First-principles data

With r2SCAN+rVV10, we obtain for the reaction Ru(tmm)(CO)3 → Ru(tmm)(CO)2* + CO (Ru(tmm)(CO)3 = tricarbonyl(trimethylenemethane)ruthenium) on aminated monoclinic HfO2(001), with 3.8 bridging NH2 and 3.8 bridging OH per nm² (1.06 nm² cell) (remark: this method missed its lab check on barriers; a lower path may exist; the slab has a lower form) an apparent activation energy relative to the separated reactants of 0.98 eV.

Calculations on the reaction MoF6 → MoF5* + F* at a full inhibitor layer of aniline (bound by aniline → C6H6N* + ½ H2; 2.7 per nm²) on bare (110) face of tungsten (cell footprint 1.48 nm²) with rev-vdW-DF2//r2SCAN+rVV10 (remark: not checked against measurements; from a constrained structure, not a true saddle) yield an apparent activation energy relative to the separated reactants of -1.51 eV, an activation barrier from the adsorbed state of 0.32 eV and a shift of the transition-state energy by the inhibitor, inhibited less uninhibited surface, each at its best site of 1.10 eV.

With r2SCAN+rVV10, we obtain for the reaction Co(CO)3(NO) → Co(CO)3* + NO* at a full inhibitor layer of aniline (bound by aniline → C6H6N* + ½ H2; 5.4 per nm²), less one molecule per cell, on bare (111) face of copper (cell footprint 1.48 nm²) (remark: not checked against measurements; from a constrained structure, not a true saddle; the top may be a constrained point on the way into the layer) an apparent activation energy relative to the separated reactants of 0.72 eV and a shift of the transition-state energy by the inhibitor, inhibited less uninhibited surface, each at its best site of 1.48 eV.

Calculations on the reaction Ru(acac)2(CO)2 → Ru(acac)2(CO)* + CO* (Ru(acac)2(CO)2 = bis(acetylacetonato)dicarbonylruthenium) at a full inhibitor layer of bis(dimethylamino)dimethylsilane (bound by SiMe2(NMe2)2 → SiC6H17N2* + ½ H2; 1.9 per nm²) on bare (0001) face of ruthenium (cell footprint 1.57 nm²) with r2SCAN+rVV10 (remark: not checked against measurements; from a constrained structure, not a true saddle; the inhibitors move aside, over an unknown barrier; the top may be a constrained point on the way into the layer; the top may be too high) yield an apparent activation energy relative to the separated reactants of 0.91 eV and a shift of the transition-state energy by the inhibitor, inhibited less uninhibited surface, each at its best site of 4.72 eV.